Computed values

crystal	space group	case	method	remark	result
B1 ZnO	-	-1% uniaxial strain along [110]	rigid-ion Morse (force field)	-	strain energy per atom 0.846 meV/atom; stress along the uniaxial loading direction (positive for tension) -3.013 GPa
Sr3Nb2SnO9	P4/mmm	-	SevenNet-l3i5 (machine-learned potential)	without LO-TO splitting	top zone-centre optical mode 639 cm^-1
In2GaAlS6	R3	-	HSE06@PBE	-	calculated minimum vertical band gap 2.142 eV
ScPb2TaO6	Pmm2	-	LAK	doubtful: it includes the strain energy of another functional's geometry	formation enthalpy -2.7 eV atom⁻¹